DFT results

Ge2SiN4 (R3m), (0001) in-plane biaxial strain of -0.75% by PBE+D3 => hole mass (harmonic mean over directions) 0.706 m_e
BaSrZr2O6 (P4/mmm), +2.4% uniaxial deformation along [001] by DFT-PBEsol (remark: doubtful) => hole mass (harmonic mean over directions) 1.265 m_e
YAlO3 (yttrium monoaluminate) (R-3c) by WC => hole mass (harmonic mean over directions) 0.930 m_e
layered perovskite K2La2Ti3O10, (110) in-plane biaxial strain of -0.8% by DFT-PBE (remark: doubtful) => hole mass (harmonic mean over directions) 1.814 m_e
ScGe2SbTe5 (P3m1), (0001) in-plane biaxial strain of +0.75% by GLLB-SC => hole mass (harmonic mean over directions) 0.136 m_e
magnesite (MgCO3) (R-3c), +3% biaxial strain in the (11-20) plane by DFT-PBE (remark: doubtful) => hole mass (harmonic mean over directions) 3.172 m_e
Ba3ZrTi2O9 (Pmm2), at 16 GPa by DFT-PBE (remark: doubtful) => hole mass (harmonic mean over directions) 1.188 m_e
Ba4Se3O (Pm-3m) by DFT-PBE => hole mass (harmonic mean over directions) 1.269 m_e, shear modulus (Hill average) 23.25 GPa, Young's modulus (Hill average) 58.20 GPa, elastic constant C11 84.81 GPa, elastic constant C12 16.15 GPa